First-principles data

* K4Pt2Te3Se (Cm), +1.6% biaxial strain in the (100) plane: AM05 harmonic mean of the directional hole effective masses 1.478 m_0
* C4H5N3Se (P-1): GLLB-SC harmonic mean of the directional hole effective masses 4.396 m_0
* Mg2ZnHg3O6 (C2/m): r2SCAN meta-GGA harmonic mean of the directional hole effective masses 1.752 m_0, G_Hill 26.35 GPa, E_Hill 73.25 GPa, Hill-averaged Poisson ratio 0.390, aggregate compressional wave velocity V_P 4.167 km/s
* BrFPb (Cmcm): DFT-LDA (remark: doubtful) harmonic mean of the directional hole effective masses 0.552 m_0